We ran HSE06 on a vanadium dopant on a niobium site (site 1 of 4) in monoclinic Ta$_2$Nb$_4$As$_3$P$_3$ [Cm, no. 8] (1 in 12) and found that its D(E) averaged from about 0.4 eV below to about 0.4 eV above E$_F$ is 0.173 states/eV per atom.
We ran HSE06 on a zirconium dopant on a calcium site ($\mathrm{Zr_{Ca}}$) in tetragonal Ca$_2$Pd$_3$AuAl$_4$ [P-4m2, no. 115] (1 in 8) and found that its D(E) averaged from about 0.4 eV below to about 0.4 eV above E$_F$ is 0.432 states/eV per atom.
We ran r²SCAN on neutral interstitial hydrogen ($\mathrm{H_{i}}$) in tetragonal ordered IrGa$_{0.75}$Al$_{0.25}$ [P4/mmm, no. 123] (32-atom cell) and found that its D(E) averaged from about 0.4 eV below to about 0.4 eV above E$_F$ is 0.275 states/eV per atom.
We ran r²SCAN on a zinc dopant on a titanium site ($\mathrm{Zn_{Ti}}$) in cubic Ti$_3$Pt [Pm-3n, no. 223] (1 in 24) and found that its D(E) averaged from about 0.4 eV below to about 0.4 eV above E$_F$ is 1.088 states/eV per atom.
When hexagonal hafnium diboride is calculated with PBEsol, the D(E) averaged from about 0.4 eV below to about 0.4 eV above E$_F$ is 0.089 states/eV per atom.
When the neutral arsenic vacancy ($\mathrm{V_{As}}$) (4-fold site) in tetragonal Ba$_2$Ag$_4$BiAs$_3$ [P-4m2, no. 115] (30-atom cell) is calculated with BEEF-vdW, the D(E) averaged from about 0.4 eV below to about 0.4 eV above E$_F$ is 0.291 states/eV per atom.
We ran r²SCAN on monoclinic ZrTi$_2$Ni$_9$ [C2/m, no. 12] and found that its D(E) averaged from about 0.4 eV below to about 0.4 eV above E$_F$ is 0.308 states/eV per atom.
When a tin dopant on an aluminum site ($\mathrm{Sn_{Al}}$) (next to 2 Ag and 10 Al) in cubic AgAl$_7$ [Fm-3m, no. 225] (1 in 28) is calculated with LDA, the D(E) averaged from about 0.4 eV below to about 0.4 eV above E$_F$ is 0.354 states/eV per atom.
We ran r²SCAN on P substituting for Sn (site 5 of 5) in Sn5Ge3Si4 [Pm] (1 in 10) and found that its D(E) averaged from about 0.4 eV below to about 0.4 eV above E$_F$ is 0.169 states/eV per atom.
We ran PBEsol on the neutral silicon vacancy ($\mathrm{V_{Si}}$) (site 1 of 2) in tetragonal NpSi$_3$ [P4/mmm, no. 123] (32-atom cell) and found that its D(E) averaged from about 0.4 eV below to about 0.4 eV above E$_F$ is 1.242 states/eV per atom, its M$_{tot}$ per cell is 0.000 Bohr magnetons and its largest local spin magnetic moment μ$_{spin}$ is 2.437 Bohr magnetons.
When In4SeS [C2/m] is calculated with PBEsol+D3(BJ), the D(E) averaged from about 0.4 eV below to about 0.4 eV above E$_F$ is 0.290 states/eV per atom.
When monoclinic TiCu$_9$In$_2$ [C2/m, no. 12] is calculated with HSE06, the D(E) averaged from about 0.4 eV below to about 0.4 eV above E$_F$ is 0.396 states/eV per atom.
When Ba substituting for Sr (site 1 of 2) in SrSn3 [R-3m] (1 in 8) is calculated with PBEsol, the D(E) averaged from about 0.4 eV below to about 0.4 eV above E$_F$ is 0.461 states/eV per atom.
When monoclinic Co$_4$Ge$_6$SnSi [Cm, no. 8] is calculated with r²SCAN, the D(E) averaged from about 0.4 eV below to about 0.4 eV above E$_F$ is 0.417 states/eV per atom and the mixing enthalpy with respect to Aem2 Co$_2$Ge$_3$Si and Aem2 Co$_2$Ge$_3$Sn is 13.52 meV per atom.
When a neutral Y-on-V antisite in Y2VIr3 [R-3m] (24-atom cell) is calculated with r²SCAN, the D(E) averaged from about 0.4 eV below to about 0.4 eV above E$_F$ is 0.526 states/eV per atom.
We ran HSE06 on SrPd4Si [Pmma] and found that its D(E) averaged from about 0.4 eV below to about 0.4 eV above E$_F$ is 0.251 states/eV per atom.
We ran HSE06 on the neutral arsenic vacancy ($\mathrm{V_{As}}$) in tetragonal CaRhAsF [P4/nmm, no. 129] (32-atom cell) and found that its D(E) averaged from about 0.4 eV below to about 0.4 eV above E$_F$ is 0.219 states/eV per atom.
When a neutral Zr vacancy (13-fold site) in MgZr3Pt2PdIn2 [Cm] (27-atom cell) is calculated with r²SCAN, the D(E) averaged from about 0.4 eV below to about 0.4 eV above E$_F$ is 0.557 states/eV per atom.
We ran r²SCAN on tetragonal Ta$_4$NiP [P4/mcc, no. 124] and found that its D(E) averaged from about 0.4 eV below to about 0.4 eV above E$_F$ is 0.672 states/eV per atom.
When a silver dopant on a platinum site ($\mathrm{Ag_{Pt}}$) (next to 1 Mg and 11 Pt) in tetragonal MgPt$_8$ [I4/mmm, no. 139] (1 in 24) is calculated with r²SCAN+rVV10, the D(E) averaged from about 0.4 eV below to about 0.4 eV above E$_F$ is 0.931 states/eV per atom.
We ran SG4 on a neutral Au-on-Sc antisite in ScPtAu [I4mm] (27-atom cell) and found that its D(E) averaged from about 0.4 eV below to about 0.4 eV above E$_F$ is 0.455 states/eV per atom.
When the neutral phosphorus vacancy ($\mathrm{V_{P}}$) in trigonal BaAlP$_2$O$_8$ [P-3m1, no. 164] (36-atom cell) is calculated with HSE06 (remark: doubtful: the average over energy may be far from the value at the Fermi level itself, and can even change the other way), the D(E) averaged from about 0.4 eV below to about 0.4 eV above E$_F$ is 0.280 states/eV per atom.
We ran r²SCAN on Cu substituting for Co (6-fold site) in Co2Al5 [P63/mmc] (1 in 8) and found that its D(E) averaged from about 0.4 eV below to about 0.4 eV above E$_F$ is 0.284 states/eV per atom.
We ran r²SCAN+rVV10 on a zinc dopant on a gallium site ($\mathrm{Zn_{Ga}}$) (9-fold site) in tetragonal MnGa$_5$ [I4/mcm, no. 140] (1 in 20) and found that its D(E) averaged from about 0.4 eV below to about 0.4 eV above E$_F$ is 0.446 states/eV per atom, its near-E$_F$ spin polarization is -42.90 %, its M$_{tot}$ per cell is 11.42 Bohr magnetons and its largest local spin magnetic moment μ$_{spin}$ is 2.969 Bohr magnetons.